Computed values

Task: estimate the r2SCAN on HSE06 geometries result for a defect pair of the H interstitial and Hf replacing Al (H_i–Hf_Al) in AlN (charge -1, spin 1/2, about C1 symmetry, nucleus: Al with 4 N at 1.88 to 1.90 Å, 3.2 Å from the atom with the most spin) (remark: the sign means little, as η is near 1).
Answer: ²⁷Al quadrupolar coupling constant 1.88 MHz

Task: estimate the DD-PBE0 on HSE06 geometries result for Ge on Al's site next to Y on Al's site in α-Al2O3 in R-3c (charge 0, spin 1/2, about C3 symmetry, nucleus: Al with 6 O at 1.83 to 2.00 Å, 3.6 Å from the atom with the most spin, mean of 3 alike) (remark: this charge is never the stable one).
Answer: ²⁷Al quadrupolar coupling constant 3.18 MHz and spin density integrated over the atom's Voronoi cell 0.003 electrons

Q: What does PBEsol on HSE06 geometries give for a defect pair of Ga replacing Hf and Al replacing Hf (GaHf–AlHf) in ordered Hf0.5Zr0.5O2 in Pc (polar orthorhombic phase, Hf and Zr in alternate (001) planes, charge -1, spin 1/2, about C1 symmetry, nucleus: Al with 6 O at 1.85 to 2.04 Å, part of the defect, 1.85 Å from the atom with the most spin) (remark: this charge is never the stable one)?
A: The ²⁷Al quadrupolar coupling constant is -6.49 MHz and the spin density integrated over the atom's Voronoi cell is -0.007 electrons.

Q: What does r2SCAN on HSE06 geometries give for a defect pair of Al replacing Si and Al replacing Si (AlSi–AlSi) in 4H-SiC (4H polytype, charge -1, spin 1/2, on the hexagonal site of Si and the hexagonal site of Si, about Cs symmetry, nucleus: Al with 4 C at 1.96 to 2.01 Å, part of the defect, 2.0 Å from the atom with the most spin, mean of 2 alike)?
A: The ²⁷Al quadrupolar coupling constant is 7.05 MHz and the spin density integrated over the atom's Voronoi cell is 0.026 electrons.

Task: estimate the DD-PBE0 on HSE06 geometries result for a defect pair of Ca replacing Y and Al replacing Y (CaY–AlY) in cubic Y2O3 (charge 0, spin 1/2, on the Y site with 6 O at a mean 2.28 Å and the Y site with 6 O at a mean 2.28 Å, about C1 symmetry, nucleus: Al with 4 O at 1.83 to 1.88 Å, part of the defect, 2.86 Å from the atom with the most spin) (remark: a lower, rearranged state exists).
Answer: ²⁷Al quadrupolar coupling constant -4.21 MHz and spin density integrated over the atom's Voronoi cell -0.006 electrons

Q: What does PBEsol on HSE06 geometries give for Al on Ga's site next to Mn on Ga's site in wurtzite GaN in P63mc (charge +1, spin 3/2, about C1 symmetry, nucleus: Al with 4 N at 1.88 to 1.90 Å, part of the defect, 3.21 Å from the atom with the most spin) (remark: the sign means little, as η is near 1)?
A: The ²⁷Al quadrupolar coupling constant is -1.63 MHz.